First-principles data

r2SCAN meta-GGA gives wolframite-type nickel tungstate (remark: doubtful) a harmonic average of the effective mass of holes over crystal directions of 1.641 m₀. DFT (PBEsol) predicts that InGa3Al2P2As4 (space group P1) (+1% uniaxial strain along [100]) has a harmonic average of the effective mass of holes over crystal directions of 0.161 m₀, a strain energy per atom of 0.758 meV/atom and an axial stress under uniaxial loading (tensile positive) of 1.069 GPa. WC predicts that orthorhombic Mg3N3V (space group Cmcm, orthorhombic) (remark: doubtful) has a harmonic average of the effective mass of holes over crystal directions of 0.232 m₀. PBE+D3(BJ) gives tetragonal O11Pb9Ti (space group P4, tetragonal) a harmonic average of the effective mass of holes over crystal directions of 1.657 m₀.